First-principles data

Crystal & Method & Remark & Migration barrier of the interstitial C (along [1-10]) [eV] & Migration barrier of the interstitial C (along [33-2]) [eV] \\
\hline
carbon diffusion along the Σ11 (113)[1-10] symmetric tilt grain boundary in face-centered cubic rhodium & GGA-PBEsol & the same calculation in r2SCAN missed its lab check & 1.47 & 1.60 \\